Calculated properties

According to HSE06, a (010) slab of CaO2 (#33) (7.2 Å film) has a nearest-neighbor distance averaged over all atoms of 1.734 angstrom, a slab thickness between the outermost nuclei of 5.625 angstrom and a separation of the closest pair of atoms of 1.453 angstrom.

According to r2SCAN, a (110) slab of Ti4Nb3 (#139) (4.6 Å film) has a nearest-neighbor distance averaged over all atoms of 2.616 angstrom, a slab thickness between the outermost nuclei of 2.220 angstrom and a separation of the closest pair of atoms of 2.612 angstrom.

At the PBEsol level, a (111) slab of CmPd3 (#221) (4.7 Å film) (remark: not the ground state) shows a nearest-neighbor distance averaged over all atoms of 2.773 angstrom, a slab thickness between the outermost nuclei of 2.648 angstrom and a separation of the closest pair of atoms of 2.733 angstrom.

According to r2SCAN, a (100) slab of Ca2Pd2Cu (#43) (9.6 Å film) has a nearest-neighbor distance averaged over all atoms of 2.668 angstrom, a slab thickness between the outermost nuclei of 8.771 angstrom and a separation of the closest pair of atoms of 2.465 angstrom.

At the HSE06+D3 level, a sheet of CaMgP2Se6 (R3) (2 layers) shows a nearest-neighbor distance averaged over all atoms of 2.321 angstrom, a vertical height h between the lowest and highest atoms of 10.50 angstrom and a mean interlayer spacing ⟨d⟩ of 6.994 angstrom.

According to r²SCAN+D3(BJ), a sheet of ordered In0.5Ga0.5S0.5Se0.5 (#8) (1 layer) has a nearest-neighbor distance averaged over all atoms of 2.424 angstrom, a vertical height h between the lowest and highest atoms of 3.151 angstrom, an a of 3.813 angstrom and a b-axis length of 10.41 angstrom.

At the PBEsol level, the (11-20) surface of VS (P-6m2) (10.9 Å film) shows a nearest-neighbor distance averaged over all atoms of 2.331 angstrom, a slab thickness between the outermost nuclei of 9.691 angstrom and a separation of the closest pair of atoms of 2.292 angstrom.

According to r2SCAN, a (100) slab of YInSe3 (#11) (13.9 Å film) has a nearest-neighbor distance averaged over all atoms of 2.641 angstrom, a slab thickness between the outermost nuclei of 12.03 angstrom and a separation of the closest pair of atoms of 2.518 angstrom.

At the r2SCAN level, a (100) slab of Sr3Zn2Sn2 (#71) (11.4 Å film) shows a nearest-neighbor distance averaged over all atoms of 2.924 angstrom, a slab thickness between the outermost nuclei of 9.506 angstrom and a separation of the closest pair of atoms of 2.399 angstrom.

At the r2SCAN level, a (110) slab of Nb2IrPd (#123) (6.0 Å film) shows a nearest-neighbor distance averaged over all atoms of 2.702 angstrom, a slab thickness between the outermost nuclei of 4.077 angstrom and a separation of the closest pair of atoms of 2.649 angstrom.

According to PBEsol, a (110) film of Ta3Ag2 (about 7 Å thick, with Au for the outermost Ag) has a nearest-neighbor distance averaged over all atoms of 2.760 angstrom, a vertical height h between the lowest and highest atoms of 4.744 angstrom and a shortest interatomic distance between a substituted site and the remainder of the film of 2.797 angstrom.

At the PBEsol level, a (101) slab of SrGa6 (#125) (4.8 Å film) shows a nearest-neighbor distance averaged over all atoms of 2.603 angstrom, a slab thickness between the outermost nuclei of 4.145 angstrom and a separation of the closest pair of atoms of 2.464 angstrom.

According to r2SCAN, the (10-10) surface of Hf2AlC MAX phase (P63/mmc) (8.4 Å film) has a nearest-neighbor distance averaged over all atoms of 2.366 angstrom, a slab thickness between the outermost nuclei of 7.005 angstrom and a separation of the closest pair of atoms of 2.183 angstrom.

According to r2SCAN, a (11-20) slab of HfNiP (#194) (7.4 Å film) has a nearest-neighbor distance averaged over all atoms of 2.319 angstrom, a slab thickness between the outermost nuclei of 5.760 angstrom and a separation of the closest pair of atoms of 2.098 angstrom.

At the PBEsol level, a (110) slab of La6CN2 (#2) (6.2 Å film) shows a nearest-neighbor distance averaged over all atoms of 2.410 angstrom, a slab thickness between the outermost nuclei of 4.785 angstrom and a separation of the closest pair of atoms of 2.328 angstrom.

According to r2SCAN, a (10-10) slab of ZrPtSi (#186) (3.6 Å film) has a nearest-neighbor distance averaged over all atoms of 2.513 angstrom, a slab thickness between the outermost nuclei of 2.242 angstrom and a separation of the closest pair of atoms of 2.378 angstrom.

At the PBEsol level, a (100) slab of TaCo3 (#139) (3.6 Å film) shows a nearest-neighbor distance averaged over all atoms of 2.344 angstrom, a slab thickness between the outermost nuclei of 2.170 angstrom and a separation of the closest pair of atoms of 2.290 angstrom.

According to HSE06, a (11-20) slab of SnGeSiO6 (#149) (4.8 Å film) has a nearest-neighbor distance averaged over all atoms of 1.768 angstrom, a slab thickness between the outermost nuclei of 4.211 angstrom and a separation of the closest pair of atoms of 1.658 angstrom.

At the r2SCAN level, a (110) slab of ordered Zr0.5Ti0.5Fe (#123) (6.4 Å film) (remark: doubtful) shows a nearest-neighbor distance averaged over all atoms of 2.605 angstrom, a slab thickness between the outermost nuclei of 4.881 angstrom and a separation of the closest pair of atoms of 2.552 angstrom.

According to r2SCAN, the (100) surface of ThCuPO (P4/nmm) (11.6 Å film) has a nearest-neighbor distance averaged over all atoms of 2.299 angstrom, a slab thickness between the outermost nuclei of 9.972 angstrom and a separation of the closest pair of atoms of 2.252 angstrom.

At the HSE06 level, the (001) surface of LiGaSi2O6 (C2/c) (7.4 Å film) shows a nearest-neighbor distance averaged over all atoms of 1.666 angstrom, a slab thickness between the outermost nuclei of 6.900 angstrom and a separation of the closest pair of atoms of 1.550 angstrom.

According to PBEsol, a (110) film of Y3Pt2Ni (about 12 Å thick ({110} on the underlying cubic axes), with Ir for the outermost Pt) has a nearest-neighbor distance averaged over all atoms of 2.827 angstrom, a vertical height h between the lowest and highest atoms of 9.807 angstrom and a shortest interatomic distance between a substituted site and the remainder of the film of 2.758 angstrom.

At the r2SCAN level, a (10-10) slab of Sc4RhInGa2 (#166) (6.8 Å film) shows a nearest-neighbor distance averaged over all atoms of 2.733 angstrom, a slab thickness between the outermost nuclei of 5.778 angstrom and a separation of the closest pair of atoms of 2.508 angstrom.

At the PBEsol level, a (100) film of LaCoNiAs2 (about 8 Å thick, with Ce for the outermost La) shows a nearest-neighbor distance averaged over all atoms of 2.416 angstrom, a vertical height h between the lowest and highest atoms of 6.679 angstrom and a shortest interatomic distance between a substituted site and the remainder of the film of 2.830 angstrom.

At the r2SCAN level, a (010) slab of TiMo8 (#12) (4.4 Å film) shows a nearest-neighbor distance averaged over all atoms of 2.542 angstrom, a slab thickness between the outermost nuclei of 2.373 angstrom and a separation of the closest pair of atoms of 2.510 angstrom.

According to PBEsol, a (010) film of TiVO4 (about 8 Å thick ({100} on the underlying tetragonal axes), with Se for the outermost O) has a nearest-neighbor distance averaged over all atoms of 1.869 angstrom, a vertical height h between the lowest and highest atoms of 8.669 angstrom and a shortest interatomic distance between a substituted site and the remainder of the film of 2.455 angstrom.

According to r2SCAN, a (100) slab of SrMg2PtIn (#107) (6.6 Å film) has a nearest-neighbor distance averaged over all atoms of 2.774 angstrom, a slab thickness between the outermost nuclei of 4.664 angstrom and a separation of the closest pair of atoms of 2.583 angstrom.

According to r2SCAN, a (100) slab of NiCu5 (#12) (7.5 Å film) has a nearest-neighbor distance averaged over all atoms of 2.443 angstrom, a slab thickness between the outermost nuclei of 6.131 angstrom and a separation of the closest pair of atoms of 2.429 angstrom.

According to r2SCAN, a (10-10) slab of SrCeN2 (#166) (10.4 Å film) has a nearest-neighbor distance averaged over all atoms of 2.293 angstrom, a slab thickness between the outermost nuclei of 9.155 angstrom and a separation of the closest pair of atoms of 1.988 angstrom.

According to HSE06+D3, a sheet of MgBi2F12 (#2) (2 layers) has a nearest-neighbor distance averaged over all atoms of 1.976 angstrom, a vertical height h between the lowest and highest atoms of 16.12 angstrom and a mean interlayer spacing ⟨d⟩ of 8.556 angstrom.

According to r2SCAN, a (010) slab of Ti2GaSi3 (#38) (5.3 Å film) has a nearest-neighbor distance averaged over all atoms of 2.535 angstrom, a slab thickness between the outermost nuclei of 4.041 angstrom and a separation of the closest pair of atoms of 2.427 angstrom.

According to r2SCAN, the (100) surface of Mg4RhNi (I422) (9.3 Å film) has a nearest-neighbor distance averaged over all atoms of 2.589 angstrom, a slab thickness between the outermost nuclei of 8.218 angstrom and a separation of the closest pair of atoms of 2.552 angstrom.